Computed values

The (100) surface of Mn5Al in Cmmm (5.8 Å film) was studied in PBEsol+DMFT, where its largest lasting magnetic moment of any d shell in the paramagnetic regime equals 3.418 Bohr magnetons and its max. instantaneous d moment equals 3.606 Bohr magnetons. Within PBEsol+DMFT, AlCo6Ta in P-6m2 is found to have a largest lasting magnetic moment of any d shell in the paramagnetic regime of 0.391 Bohr magnetons and a max. instantaneous d moment of 1.476 Bohr magnetons. Within PBEsol+DMFT, Co3Si (100) in I4/mmm (3.5 Å film) is found to have a largest lasting magnetic moment of any d shell in the paramagnetic regime of 1.585 Bohr magnetons and a max. instantaneous d moment of 1.833 Bohr magnetons. B2Fe2N3Y3 (100) in I4/mmm (3.4 Å film) was studied in PBEsol+DMFT, where its largest lasting magnetic moment of any d shell in the paramagnetic regime equals 1.812 Bohr magnetons and its max. instantaneous d moment equals 2.346 Bohr magnetons. Within PBEsol+DMFT, a substitutional palladium impurity at the indium site in rocksalt indium nitride in Fm-3m (6.25% Pd) is found to have a largest lasting magnetic moment of any d shell in the paramagnetic regime of 0.485 Bohr magnetons and a max. instantaneous d moment of 1.083 Bohr magnetons. Within PBEsol+DMFT, a substitutional gallium impurity at the cobalt site in AlCo4Sc in F-43m (1 in 16) is found to have a largest lasting magnetic moment of any d shell in the paramagnetic regime of 0.425 Bohr magnetons and a max. instantaneous d moment of 1.487 Bohr magnetons. A substitutional zinc impurity at the iron site in Fe4HfTa in F-43m (1 in 16) was studied in PBEsol+DMFT, where its largest lasting magnetic moment of any d shell in the paramagnetic regime equals 0.924 Bohr magnetons and its max. instantaneous d moment equals 2.011 Bohr magnetons. Cu2MnGeS4 in I-42m was studied in PBEsol+DMFT, where its largest lasting magnetic moment of any d shell in the paramagnetic regime equals 4.758 Bohr magnetons and its max. instantaneous d moment equals 4.784 Bohr magnetons.